DFT results

When (V_O + F) near the interface of amorphous SiO2 with overlying monoclinic HfO2(001) (6.2 Å into the amorphous SiO2 from interface 1) is calculated with HSE06 hybrid DFT (remark: one site in one model; a metastable level; this method missed its lab check), the +1/0 transition energy with respect to the valence-band top of monoclinic HfO2 is 4.60 eV and the 0/-1 transition energy with respect to the valence-band top of monoclinic HfO2 is 4.28 eV.